Calculated properties

Compound	Space group	System	Functional	Remark	Result
reaction Al(iPr-amd)Cl* → AlCl* + iPr-amd* on Al-terminated Ni2Al3(10-11)	-	iPr-amd: N,N'-diisopropylacetamidinate	harmonic transition-state theory on optB88-vdW//rev-vdW-DF2	the same calculation in rev-vdW-DF2 missed its lab check on barriers	log10 kf(200 °C) in s⁻¹ 0.8; log10 kf(300 °C) in s⁻¹ 3.1; log10 kf(400 °C) in s⁻¹ 4.7; log10 of the backward rate constant in site⁻¹ s⁻¹ at 300 °C and unit coverages 1.3
Mg/Sn co-doped zinc-blende AlN (25% Mg and 25% Sn, as fractions of cation sites)	-	cell and ions relaxed to zero stress, single Al₂₄Mg₁₂Sn₁₂N₄₈ SQS cell	r²SCAN+rVV10	not checked against measurements	lattice constant a 4.582 Å
the reaction Rh(CH2CHCH2)(CO)2* → Rh(CH2CHCH2)(CO)* + CO* on Rh(211) precovered with 7.5 NH per nm²	-	1.07 nm² cell	harmonic transition-state theory on optB88-vdW//rev-vdW-DF2	the same calculation in rev-vdW-DF2 missed its lab check on clean surfaces' barriers; the layer rearranges into a higher form than its reference, and a lower one may exist; an earlier saddle may be higher; may be too fast, as any rise to the separated fragments isn't counted	log10 kf(200 °C) in s⁻¹ 11.6; log10 kf(300 °C) in s⁻¹ 11.8; log10 kf(400 °C) in s⁻¹ 11.9; log10 of the reactive uptake coefficient at 300 °C, excluding site blocking by the layer 0.0
amorphous Ga-Zn oxide (Ga:Zn = 5:1)	-	O atom (neighbours Ga at 1.86 Å (which has 4 O), Ga at 1.86 Å (4 O), Ga at 1.90 Å (4 O)), defect-free, quenched sample 7, 1 eV broadening, energy scale calibrated to ZnO's measured peak	r²SCAN with a full core hole	not checked against measurements; a learned potential made the glass	O K-edge XAS peak cross-section (1st of 2 peaks) 1.15 Mb; O K-edge absorption cross section at the 2nd of 2 peaks 1.32 Mb
bare wurtzite ZnO(10-10)	-	surface O atom (bonded to 4 Zn; 0.1 Å below the adsorbate-free surface's top heavy atom) beside the adsorbed product of the step WF6 → WF5* + F*, coverage 0.75 per nm²	r²SCAN ΔSCF on r²SCAN+rVV10 geometries	its lab check passed, but had no case like this; the product may have lower forms	BE(O 1s) relative to E_vac of the surface prior to adsorption (single-line experimental calibration) 535.12 eV; O 1s relative binding energy (substrate line set to zero) -0.35 eV; O 1s core-level shift excluding final-state screening, relative to the same line of the substrate -0.49 eV; relaxation contribution to the O 1s chemical shift with respect to the substrate peak 0.14 eV
Ti₅Si₃	P6₃/mcm	Ar trapped at a vacancy of Ti, lowest in energy of the symmetry-distinct Ti sites, Ar coordination: 5 Ti + 3 Si	DFT-r2SCAN	not checked against measurements; includes the vacancy's move to another kind of site	Eb of interstitial Ar to the vacancy (no ZPE, Eb > 0 for attraction) 0.89 eV; vacancy trapping energy of interstitial argon with zero-point correction (positive when trapping is favorable) 0.90 eV
YAG (Y3Al5O12)	Ia-3d, #230	bismuth atom occupying an aluminum lattice site, on the 16a site with 6 O neighbours at a mean 1.92 Å	DFT-r2SCAN	-	number of unpaired electrons (q = +2) 0.0; number of unpaired electrons (q = +1) 1; number of unpaired electrons (q = 0) 0.0; μ_Bi in the PAW sphere at defect charge state q = +1 0.17 μ_B
an extra Ir atom in amorphous Sc2O3	-	charge -1, Fermi level at mid-gap, mean over cells' lowest sites	r²SCAN+rVV10 on r²SCAN geometries	not checked against measurements; a learned potential made the glass	solution energy referenced to bulk Ir 3.82 eV; solution energy relative to an isolated Ir atom -3.75 eV
gaseous SeCl(NiPr2)	-	name: chloro(diisopropylamido)selenium	binary-encounter-Bethe (BEB) theory on Hartree-Fock orbitals with an ωB97M-V threshold	not checked against measurements	total electron-impact ionization cross section at 70 eV 24.5 Å²; total electron-impact ionization cross section at 100 eV 23.7 Å²; total electron-impact ionization cross section at 200 eV 18.7 Å²; total electron-impact ionization cross section at 500 eV 10.8 Å²; total electron-impact ionization cross section at 1000 eV 6.54 Å²
amorphous In-Ga-Zn oxide (In:Ga:Zn = 1:4:1)	-	O atom (neighbours Ga at 1.77 Å (which has 4 O), Zn at 1.89 Å (3 O), Zn at 1.97 Å (4 O); 2.94 Å from the defect) at an O vacancy (charge +2; the missing O was bonded to 3 Ga; nearest metals Ga at 2.3 Å, Ga at 2.3 Å, Ga at 2.9 Å, Zn at 3.0 Å and Ga at 3.0 Å)	DFT-r2SCAN	such values missed their lab check; a learned potential made the glass; includes a lasting rearrangement of the glass	NQCC C_Q for ¹⁷O 4.79 MHz; quadrupolar asymmetry parameter ηQ 0.72
OH-terminated α-cristobalite SiO₂(101) with 4.9 OH nm⁻² as single silanols	-	reaction O-TaCl4* + H2 → O-TaHCl3* + HCl (co-reactant's ligand exchange; following O-H* + TaCl5 → O-TaCl4* + HCl; the grafted Ta is bonded to one O and one OH of the surface), 1.63 nm² surface cell	r²SCAN+rVV10	-	TS bond length of the new H-Cl bond 1.37 Å; TS bond length of the new Ta-H bond 1.81 Å; H-H distance at the transition state (a bond that the reaction breaks) 1.28 Å; TS bond length of the scissile Ta-Cl bond 2.99 Å
(Hf, C)-codoped rock-salt Al₀.₆₇Sc₀.₃₃N with 4.17% of the cations replaced by Hf and 4.17% of the anions by C	-	cell and ions relaxed to zero stress, single Al₃₀Sc₁₆Hf₂C₂N₄₆ SQS cell	HSE06 on r²SCAN+rVV10 geometries	not checked against measurements	valence band edge relative to the wurtzite VBM, with levels aligned at the anions 0.27 eV; ΔCBM vs. wurtzite, anion alignment -1.03 eV
HfO₂	Pca2₁	vacancy–yttrium defect pair (VO–YHf), charge +2, spin 1/2, on the O site with 3 Hf at a mean 2.10 Å, about C1 symmetry, nucleus: O with 3 Hf at 2.05 to 2.33 Å and 1 O at 2.30 Å, 2.3 Å from the atom with the most spin	DD-PBE0 on HSE06 geometries	the electron may be partly the host's own	isotropic hyperfine interaction with the oxygen-17 nucleus -42.8 MHz; ¹⁷O dipolar hyperfine coupling T (A∥ = a_iso + 2T) -59.5 MHz; electric quadrupole interaction constant eQV_zz/h of O-17 -5.89 MHz; Voronoi atomic spin population ρ 0.366 electrons
the aqueous oxidation of the Si-Ge bond of Si(OH)2-Ge on an edge of a ten-atom cage cut from silicon and capped with H, as on a (100) face, with Si elsewhere (a cluster model of SiGe) by H2O2	-	3 further explicit waters, etchant at 1 mol/L, multistep oxidation	ωB97M-V/C-PCM//B3LYP-D4	this method missed its lab check; ωB97M-V's barriers for Ge and SiGe are far above those from measured etch rates	activation free energy at 25 °C (largest rise from the reactants or any earlier minimum) 83.4 kJ/mol; log10 of the per-bond transition state theory rate in s⁻¹ at 25 °C in 1 M etchant -1.8
bare TiN(111), ending in Ti	-	etch step CF4(g) → CF3 (on 3 Ti) + F (on 3 Ti) (CF4 breaking its C-F bond), 0.93 nm² cell	rev-vdW-DF2//r²SCAN+rVV10	not checked against measurements; its electronic state is in doubt; r2SCAN+rVV10's magnetism here may be an artefact	E_ads of the reactant prior to reaction (more negative = stronger binding) -0.11 eV; reaction energy from the separated reactants to the product -3.77 eV
Ge-doped polar orthorhombic Hf₀.₂₅Zr₀.₇₅O₂ (Pca2₁) with Ge on 3.12% of cation sites	-	cell and ions relaxed to zero stress, single Zr₂₄Hf₇GeO₆₄ SQS cell	r²SCAN+rVV10	-	mean displacement of the anions along the polar axis from the cubic fluorite positions 0.265 Å
cation-codoped polar orthorhombic ZrO₂ containing Mg (6.25% of cation sites) and Mo (6.25% of cation sites)	-	σ = 0, Zr₂₈Mg₂Mo₂O₆₄ SQS (one configuration), homogeneous P reversal through Pbcm, O anions traversing the metal planes	r²SCAN+rVV10	-	transition-state volume per cation 32.76 Å3; calculated VBM–CBM gap (at the transition state) 2.22 eV
reaction Al(N(CH3)2)* + H* → Al* + HN(CH3)2* on Al/Cu-terminated θ-CuAl2(101)	-	-	RPBE//rev-vdW-DF2	this method puts whole depositions too far uphill	reaction energy at infinite separation of the adsorbed species 0.06 eV
Ge	-	nitrogen–carbon defect pair (NGe–CGe), at the measured lattice, charge -3, C1 symmetry, local vibrational mode: the 2nd highest of 5, an asymmetric Ge-C-Ge stretch	DFT-r2SCAN	-	harmonic wavenumber 599 cm^-1; harmonic vibrational frequency (64-site supercell, single k-point) 590 cm^-1; harmonic LVM frequency (defect nitrogen as ¹⁵N instead of ¹⁴N) 598 cm^-1; harmonic wavenumber ν̃ with the defect's carbon-12 atom replaced by carbon-13 579 cm^-1
bare InP (110) substrate	-	intact adsorbed iPrOH, coverage = 0.68/nm2	r²SCAN on r²SCAN+rVV10 geometries	-	change in the vacuum energy level from the adsorbate-free to the adsorbate-covered surface -0.56 eV
vapor-phase conversion of SiH(OCH₃)₃ and SiH₄ into SiH₂(OCH₃)₂ and SiH₃OCH₃ by exchange of ligands	-	-	transition-state theory with Eckart tunneling on PW6B95-D3(BJ)//ωB97X-D3(BJ)	not checked against measurements; part of the path wasn't followed, so the barrier may be higher	log10 rate constant (cm3 molecule-1 s-1, 100 °C, high-P limit) -28.5; log10 rate constant (cm3 molecule-1 s-1, 200 °C, high-P limit) -25.5; log10 rate constant (cm3 molecule-1 s-1, 300 °C, high-P limit) -23.4; log10 rate constant (cm3 molecule-1 s-1, 400 °C, high-P limit) -22.0
amorphous Ta₄₀W₃₅Si₂₅ with one W atom replaced by Zn	-	site average	DFT-r2SCAN	not checked against measurements; a learned potential made the glass; only 2 sites gave a value	substitution energy relative to bulk Zn and bulk W 0.28 eV
adsorbate-free θ-phase TaN(0001) with Ta as the top layer	-	ordered monolayer of the phosphonic acid C8H19O3P (R-PO(OH)2 → RPO3H* + ½ H2, R = octyl)	BEEF-vdW on rev-vdW-DF2 geometries	not checked against measurements; the uncoated surface has a lower, rebuilt form; a small difference, which magnifies errors; at one density or more, a head's P has sunk onto the metal, so it's no plain phosphonate; at one density or more, a packing that reacted further is lower, so the layer may not last; at one density or more, a proton has passed between the heads, so the equation gives their average form	energy change per molecule added on taking the packing density from 3.36 to 3.84 per nm² (negative if energy is released) -4.7 eV; energy change per molecule added on taking the packing density from 3.84 to 4.48 per nm² (negative if energy is released) -2.2 eV
zirconium diffusion along the CSL heterointerface of Ru(0001) and Ti-terminated TiN(111)	-	16:13 heterointerface supercell, azimuthal angle 13.9°, misfit strain of 0.3% and 0.3% accommodated in TiN	DFT-PBEsol	the same calculation in r2SCAN missed its lab check; an idealized interface	Em of the Zr–vacancy complex on Ru sites, ∥ [2-1-10] 2.74 eV; Em of the Zr–vacancy complex on Ru sites, ∥ [01-10] 2.74 eV